DFT results

r2SCAN meta-GGA gives S substituting for O (site 2 of 3) in AgInSe2O8 [C2/m] (1 in 32) a substitutional energy of 1.60 eV.

MS-B86bl gives substitutional silver on the rhodium site (AgRh) in BaRh₂In₉ [No. 191] (on 1 of 4 sublattice sites) (remark: doubtful: it includes the strain energy of another functional's geometry) a substitutional energy of 1.93 eV.

r2SCAN meta-GGA predicts that substitutional nitrogen on the carbon site (NC) (site 4 of 4) in ordered Ta₁.₇₅Nb₀.₂₅C [No. 156] (on 1 of 16 sublattice sites) (remark: doubtful) has a substitutional energy of -0.78 eV.

GGA-PBEsol predicts that Bi substituting for Zr in Mg2HfZrN4 [P2/m] (1 in 4) has a substitutional energy of 7.41 eV.

r2SCAN-L gives Sb substituting for As (site 3 of 3) in Ba2Au3CuAs4 [C222] (1 in 12) (remark: doubtful: it includes the strain energy of another functional's geometry) a substitutional energy of -0.12 eV.

r2SCAN+SOC predicts that substitutional antimony on the phosphorus site (SbP) (site 3 of 3) in La₂Ni₄GeP₃ [No. 35] (on 1 of 9 sublattice sites) (remark: doubtful: it includes the strain energy of another functional's geometry) has a substitutional energy of 0.85 eV.

PET-OMat-S+D3(BJ) (machine-learned potential) predicts that substitutional ruthenium on the scandium site (RuSc) in wolframite-type scandium niobate [No. 13] (on 1 of 4 sublattice sites) has a substitutional energy of 7.93 eV.

r2SCAN meta-GGA gives substitutional bismuth on the titanium site (BiTi) (site 2 of 2) in La₄Ti₃O₁₂ [No. 148] (on 1 of 6 sublattice sites) (remark: doubtful: two programs disagree under PBEsol) a substitutional energy of 8.65 eV.

r2SCAN meta-GGA predicts that substitutional tantalum on the scandium site (TaSc) (site 1 of 5) in Sc₁₂TiAl₃ [No. 123] (on 1 of 24 sublattice sites) has a substitutional energy of 0.33 eV.

r2SCAN meta-GGA gives substitutional cadmium on the copper site (CdCu) (site 1 of 3) in Ag₅Cu₃ [No. 99] (on 1 of 12 sublattice sites) a substitutional energy of -0.13 eV.

PET-OMAD-S (machine-learned potential) predicts that substitutional scandium on the indium site (ScIn) (site 2 of 2) in La₉In₃O₂ [No. 164] (on 1 of 6 sublattice sites) has a substitutional energy of 1.36 eV.

HSE06 hybrid DFT predicts that substitutional indium on the germanium site (InGe) in K₂MnGeF₆ [No. 148] (on 1 of 4 sublattice sites) (remark: doubtful: it includes the strain energy of another functional's geometry) has a substitutional energy of -0.19 eV.

GGA-PBEsol gives substitutional platinum on the rhodium site (PtRh) (site 2 of 4) in Ca₃Rh₈In [No. 160] (on 1 of 32 sublattice sites) a substitutional energy of -0.99 eV.

HSE06 hybrid DFT gives substitutional molybdenum on the vanadium site (Mo_V) in AlB2-type vanadium diboride [No. 191] (on 1 of 8 sublattice sites) a substitutional energy of 1.63 eV.

rMS-RPBEl gives substitutional hafnium on the titanium site (HfTi) in TiFe₃C [No. 221] (on 1 of 8 sublattice sites) (remark: doubtful: it includes the strain energy of another functional's geometry) a substitutional energy of -0.13 eV.

MACE-MPA-0 (machine-learned potential) predicts that substitutional selenium on the iodine site (SeI) (5-fold site) in cesium calcium iodide [No. 63] (on 1 of 18 sublattice sites) has a substitutional energy of 1.08 eV.